Calculations on Ga5Au3Dy2 (111) (Cmc21, orthorhombic) with DFT-r2SCAN yield a surface energy γ of 1.23 J/m².
Calculations on ZnBeSi2P4 (I-4, tetragonal) with DD-RSH-CAM with spin-orbit coupling yield a calculated energy gap of 1.99 eV.
Calculations on AlGaO3 (Pna21, orthorhombic) with r2SCAN+rVV10 yield a formation energy per atom of -2.73 eV per atom.
With DFT-r2SCAN, we obtain for L12 Al3Ti a ρ of 3.46 g cm⁻³, a signed distance to the hull of all other phases (positive above) of 33 meV atom⁻¹, a cohesive energy (E_coh) of 4.28 eV per atom and a D(E_F) of 0.55 per eV per atom. In experiments on Al3Ti (I4/mmm), the density is 3.4 g/cm³.